Computed values

PBEsol ΔSCF on r²SCAN+rVV10 geometries gives a surface Ru atom (bonded to 9 Ru, and to O of the adsorbate; 0.1 Å above the adsorbate-free surface's top heavy atom; one of 3 alike) beside intact adsorbed Hf(OiPr)4 on pristine Ru(0001) (adsorbate coverage of 0.63 per nm²) (remark: its lab check passed, but had no case like this) an E_B(Ru 3d5/2) (E_F = 0, calibrated to one experimental line) of 279.87 eV and a binding energy offset of the ruthenium 3d5/2 photoemission peak from the substrate's own peak of -0.12 eV.